Computed values

crystal & system & method & remark & result \\
\hline
amorphous oxide with a metal composition of In:Ga:Zn = 3:1:1 & Zn atom (neighbours O at 1.88, 1.90, 2.06 and 2.09 Å; H at 2.04 Å; nearest metal Zn at 2.76 Å; 2.04 Å from the defect) at interstitial H (charge 0; as H on metal; nearest metals Zn at 1.7 Å, Zn at 2.0 Å, In at 2.9 Å, In at 3.0 Å and In at 3.2 Å) & LAK on r2SCAN geometries & a learned potential made the glass; the structure isn't a minimum in HSE06; this form is never the stable one in HSE06 & site-projected s spin magnetisation (PAW sphere) -0.005 electrons; p-projected spin density integrated over the atomic PAW sphere -0.004 electrons; d-orbital spin population in the atom's PAW sphere 0.018 electrons \\
amorphous InGaZnO4 of low density (5.53 g/cm³) & Ga atom (neighbours O at 1.84, 1.87 and 1.87 Å; nearest metal Zn at 2.56 Å; 2.09 Å from the defect) with the most spin in its sphere at an O vacancy (charge +1; the missing O was bonded to 2 Ga and 2 Zn; nearest metals Zn at 1.8 Å, Ga at 2.1 Å, Ga at 2.4 Å, Zn at 2.6 Å and Ga at 3.1 Å) & DFT (r2SCAN) & a learned potential made the glass; this form is never the stable one in HSE06 & site-projected s spin magnetisation (PAW sphere) 0.072 electrons; p-projected spin density integrated over the atomic PAW sphere 0.100 electrons; d-orbital spin population in the atom's PAW sphere 0.013 electrons \\
N on O's site in amorphous Ga-Zn oxide (Ga:Zn = 2:1) & at an O site originally bonded to Ga at 1.94 Å, Zn at 1.97 Å, Zn at 1.98 Å, Ga at 2.13 Å, Fermi level at the conduction band minimum, against ½N2 and ½O2 & DFT (r2SCAN) & a learned potential made the glass; not checked against measurements, and a related check on crystals missed; a single hole may be bound too weakly; one site in one model & energy required to form the defect in charge state 0 4.66 eV \\
corundum (Al$_{2}$O$_{3}$) & substitutional Rh impurity at the Al site, N↑ − N↓ equivalent to 1 μB at q = +1 and 0 μB at q = 0 & DD-r2SCAN & such values missed their lab check & E$_{em}$ for electron capture at q = +1 (vertical, if radiative) 6.70 eV; vertical photoionization energy for electron emission from charge state 0 8.71 eV; E$_{em}$ for hole capture at q = 0 (vertical, if radiative) 1.44 eV; vertical excitation energy from the VBM to the defect level, initial charge state +1 3.45 eV \\